Simulation summary

formula & symmetry & system & functional & remark & work function [eV] \\
\hline
VAl$_{3}$ & #139 & (103) face, outer planes as cut: Al/Al/V/Al at depths of 0.0/0.6/1.1/1.7 Å, axes: 3.8 × 3.8 × 8.3 Å & RPBE//rev-vdW-DF2 & not checked against measurements & 4.26 \\